DFT results

Compound; Space group; System; Method; Remark; Formation enthalpy [eV]
Al2NP; Pmn21; neutral N_i defect, vs. pure elements, 32 atoms/cell; DFT-PBEsol; -; 0.3
intermetallic Mg3RhPt2; P-3m1; neutral Pt_Mg defect (next to 7 Pt and 1 Rh), vs. pure elements, 48 atoms/cell; r2SCAN+SOC; doubtful: it includes the strain energy of another functional's geometry; 1.9
intermetallic Mg6GaSn; P4/mmm; neutral Ga_Mg defect (next to 8 Mg and 4 Sn), vs. pure elements, 32 atoms/cell; DFT-r2SCAN; -; 0.3
Sc2Br2Cl; C2/m; neutral Vac_Br defect (3-fold site), vs. pure elements, 30 atoms/cell; HSE06+D3(BJ); doubtful: it includes the strain energy of another functional's geometry; 4.3
Ge3P4; P-43m; neutral Vac_P defect, 28-atom supercell, Ge-rich conditions; DFT-r2SCAN; -; 1.9
barium strontium sulfide BaSr3S4; P4/mmm; neutral Vac_S defect (next to 6 Sr), vs. pure elements, 32 atoms/cell; MACE-MPA-0+D3(BJ) (machine-learned potential); -; 5.1
Ca3Pd2As4; C2/m; neutral Ca-on-Pd antisite, 36-atom cell, from the pure elements; rev-vdW-DF2; doubtful: it includes the strain energy of another functional's geometry; 0.3
cesium sodium lead fluoride CsNaPbF6; P312; neutral Vac_F defect, vs. pure elements, 27 atoms/cell; AM05; doubtful: it includes the strain energy of another functional's geometry; 2.8
LaCoGeN; P4/nmm; neutral O_i defect, vs. pure elements, 32 atoms/cell; DFT-PBEsol; -; -2.0
intermetallic CaIr4Zn8; I4/mmm; neutral Ca_Ir defect, vs. pure elements, 26 atoms/cell; DFT-PBEsol; -; 1.6
tantalum niobium nitride Ta3Nb2N5; P-6m2; neutral N_i defect, vs. pure elements, 40 atoms/cell; mBEEF; doubtful: it includes the strain energy of another functional's geometry; 4.2
yttrium platinum germanide YPt2Ge; P63/mmc; neutral Pt_Ge defect, vs. pure elements, 32 atoms/cell; DFT-r2SCAN; doubtful; 0.7